First-principles data

According to r2SCAN meta-GGA, an O atom (bonded to 1 In and 3 Zn at 1.94 to 2.18 Å) in amorphous mixed oxide of indium, gallium and zinc in the atomic proportions 1:1:4 (quenched sample no. 3, free of defects) (remark: such values missed their lab check; a learned potential made the glass) has a quadrupole coupling C_Q of ¹⁷O of 2.27 MHz and a field-gradient asymmetry η of 0.85.